When a thin (001)-oriented layer of PtNi$_{2}$ (about 11 Å thick, with cobalt in place of the outermost nickel) is calculated with PBEsol+DMFT, the largest lasting moment of a d shell in the paramagnet is 1.787 μB and the largest instantaneous moment of a d shell is 1.960 μB.

When NiSi (Pmmn, orthorhombic) is calculated with PBEsol+DMFT, the largest lasting moment of a d shell in the paramagnet is 0.023 μB, the largest instantaneous moment of a d shell is 0.969 μB and the mass enhancement of the quasiparticles is 1.114.

When Hf$_{3}$V (Fm-3m, cubic) is calculated with PBEsol+DMFT, the largest lasting moment of a d shell in the paramagnet is 1.587 μB, the largest instantaneous moment of a d shell is 2.410 μB and the mass enhancement of the quasiparticles is 2.034.

When a neutral vacancy on the O sublattice (site 3 of 3) in K$_{2}$BaCuN$_{6}$O$_{12}$ (Fmmm, orthorhombic) (44-atom host supercell) is calculated with PBEsol+DMFT, the largest lasting moment of a d shell in the paramagnet is 0.000 μB and the largest instantaneous moment of a d shell is 0.220 μB.